| Crystal | Space group | Functional | Calculated band gap E_g [eV] |
|---|---|---|---|
| Pd8Pt4TiZr3 | I4/mmm | GAM | 0.0 |
| GaAu6 | R-3 | HISS | 0.0 |